Simulation summary

Task: estimate the anisotropic Eliashberg theory in PBEsol result for Li3Ga2 (R-3m).
Answer: superconducting temperature by anisotropic Eliashberg theory 0.0 K